At the r2SCAN level, an O atom (neighbours Ga at 1.81 Å (which has 4 O), Zn at 1.96 Å (4 O), Zn at 1.96 Å (4 O); 2.81 Å from the defect) at an O vacancy (charge 0; the missing O was bonded to 1 In, 1 Ga and 2 Zn; nearest metals In at 1.7 Å, Ga at 1.7 Å, Zn at 2.4 Å, Zn at 2.8 Å and In at 3.6 Å) in amorphous InGaZnO4 (remark: not checked against measurements; a learned potential made the glass; with the core hole its sign may differ) shows an initial-state O 1s core-level shift (CLS) from the mean O binding energy in the defect-free film of -0.62 eV and an O 1s binding energy shift in the initial-state approximation, relative to the same atom without the defect of -0.60 eV.